Crystal  Symmetry  Case  Functional  Remark  Result
zinc vanadium oxide ZnV2O4  I41/amd, no. 141  point defect Pb_V, 1 in 8  r²SCAN  -  density of states N(E) averaged over approximately E_F ± 0.4 eV 0.410 states/eV per atom; spin polarisation of the electronic states near the Fermi level -23.21 %; total magnetic moment per cell 0.448 μ_B; highest spin moment of any atom 1.762 μ_B
PtAuMgAg  P2/m  -  GGA-PBEsol  -  volume 16 Å³ per atom
Pt-Au-Cu compound Pt3Au2Cu4  C2/m, no. 12  point defect Cu_Pt^{0} (next to 3 Au, 6 Cu and 3 Pt), 36-atom cell  r²SCAN  -  mean radial shift ⟨Δr⟩ of the defect's first neighbours (negative if inward) -0.032 angstrom; largest displacement of a host atom 0.105 angstrom
Ti-Ta-W compound Ti4Ta4W3  C2/m, no. 12  (100) face, 14.4 Å film  HSE  -  WF 3.3 eV
Rh-Pt-Ni compound RhPtNi2  P4mm, no. 99  (110) face, 7.5 Å film  mBEEF  -  magnetization M 0.7 μB/atom
LaIrZn  P-6m2  (11-20) surface, 8.6 Å film  HSE  -  density of states N(E) averaged over approximately E_F ± 0.2 eV 0.388 states/eV per atom
Ga3PAs2  -  (010) thin film, about 10 Å thick ({10-10} on the underlying hexagonal axes), with Sb for the outermost As  HSEsol  -  electron affinity χ 3.7 eV
molybdenum indium oxide MoInO4  Cmmm, no. 65  (010) face, 13.6 Å film  GAM  -  highest spin moment of any atom 0.979 μ_B
Ba3Pb5Si4O16  Pm  -  GGA-PBEsol  -  formation energy -2.4 eV/atom
iridium platinum germanide IrPtGe  F-43m, no. 216  point defect Ni_Pt, 1 in 8  r²SCAN  -  a 5.749 angstrom; average bond length at the dopant site (4 nearest neighbors) 2.437 angstrom; volumetric strain based on volume per atom -1.030 %
HfScZr6Sb4P4  Cm  -  PET-OMAD-S (machine-learned potential)  -  shear modulus (VRH average) 67.24 GPa; Hill Young's modulus E_H 168.4 GPa; highest Γ-point phonon frequency of the simulation cell 379.9 1/cm; alloy formation enthalpy from the P3m1 parent compounds HfZr3Sb2P2 and ScZr3Sb2P2 -3.143 meV per atom; Poisson's ratio (Voigt–Reuss–Hill average) 0.252; polycrystalline longitudinal elastic wave velocity v_l 5.391 km/s
GaIn4BAs6  P1, no. 1  point defect Ga_In^{0} (site 1 of 4), 36-atom cell, from the pure elements  HSE  doubtful: it includes the strain energy of another functional's geometry  defect formation energy -0.4 eV
Ca-Pt-Au compound Ca3Pt2Au  Cmmm, no. 65  -  r2SCAN-L  -  density of states N(E) averaged over approximately E_F ± 0.2 eV 0.299 states/eV per atom
YScCu2O4  P-3m1  Ag substituting for Cu, 1 in 8  HSE  -  computed width of the largest electronic gap close to E_F 3.657 eV; computed electronic gap between occupied and empty levels 3.657 eV
zirconium niobium carbide Zr5NbC5  C2/m, no. 12  -  MACE-MPA-0 (machine-learned potential)  -  volume 14 Å³ per atom
chromium molybdenum germanide Cr5MoGe2  P-4m2, no. 115  -  TPSS  doubtful: it includes the strain energy of another functional's geometry  alloy formation enthalpy from the Pm-3n parent compounds Cr3Ge and Mo3Ge 39.19 meV per atom